Q: What does r2SCAN give for LaRh2P2 (I4/mmm)?
A: The formation enthalpy is -1.23 eV per atom.

Task: estimate the r2SCAN result for a (100) slab of ScAuAg (P4/nmm) (film 8.8 angstroms in thickness).
Answer: γ_surf 1.64 J/m2

Q: What does MACE-MPA-0 (machine-learned potential) give for SrCuZnGe2 (P4/nmm)?
A: The elastic stiffness coefficient c44 is 17.57 GPa, the Hill-averaged Poisson ratio is 0.329, the vL (polycrystal) is 3.871 km s⁻¹, the polycrystalline shear wave velocity is 1.955 km s⁻¹ and the Debye temperature from elastic constants is 239.8 K.

Q: What does HSE06 give for a neutral Al interstitial in RuAl5 (I4/mcm) (24-atom cell)?
A: The DOS within ~0.4 eV of EF is 0.323 states/eV per atom.

Task: estimate the HSE06 result for a (100) slab of Ti2Pt2In (P4/mbm) (film 3.7 angstroms in thickness).
Answer: electron work function 4.14 eV

Q: What does r²SCAN+D4 give for Al2Si2S3O3 (P1)?
A: The static εr is 9.9.

Q: What does r²SCAN+SOC give for substitutional zirconium on the scandium site in Sc2IrCu (Fm-3m) (1 in every 16 substituted)?
A: The DOS within ~0.4 eV of EF is 0.547 states/eV per atom.

Q: What does HSE06 give for a neutral missing arsenic atom (site 1 of 5) in Ga3Al3PAs5 (P1) (24-atom simulation cell, with respect to the elemental phases) (remark: doubtful: it includes the strain energy of another functional's geometry)?
A: The formation energy E_f is 3.69 eV.